DFT results

Compound & Space group & Method & Result \\
\hline
tetragonal Ca3Mn5O18Sr3Ti & #82 & r2SCAN+U & theoretical density 5.09 g/cc; formation energy ΔEcp relative to the most competing phases 38 meV/atom \\
Y4ThN5 & R-3m & r²SCAN & theoretical density 7.17 g/cc; formation energy ΔEcp relative to the most competing phases 24 meV/atom; cohesive energy per atom 6.53 eV per atom; density of states at the Fermi level 0.17 per eV per atom \\
triclinic B8Cr3NiO24Ru4 & #2 & r²SCAN & theoretical density 5.08 g/cc; formation energy ΔEcp relative to the most competing phases 30 meV/atom; cohesive energy per atom 6.02 eV per atom; density of states at the Fermi level 0.09 per eV per atom \\
Hf4N5 & C2/m & r²SCAN & theoretical density 11.42 g/cc; formation energy ΔEcp relative to the most competing phases 54 meV/atom; cohesive energy per atom 7.32 eV per atom; density of states at the Fermi level 0.14 per eV per atom \\
monoclinic Ra3SeSi3Sn & #9 & r2SCAN+rVV10 & theoretical density 5.85 g/cc; formation energy ΔEcp relative to the most competing phases 15 meV/atom; cohesive energy per atom 4.09 eV per atom \\
rhombohedral GaSeSi & #166 & r2SCAN+rVV10 & theoretical density 4.22 g/cc; formation energy ΔEcp relative to the most competing phases 4 meV/atom; cohesive energy per atom 3.96 eV per atom \\
orthorhombic KSi7Y6 & #63 & r²SCAN & theoretical density 3.99 g/cc; formation energy ΔEcp relative to the most competing phases 27 meV/atom; cohesive energy per atom 4.93 eV per atom; density of states at the Fermi level 0.47 per eV per atom \\
orthorhombic Ba3Pd2 & #58 & r²SCAN & theoretical density 5.63 g/cc; formation energy ΔEcp relative to the most competing phases 28 meV/atom; cohesive energy per atom 3.34 eV per atom; density of states at the Fermi level 0.43 per eV per atom \\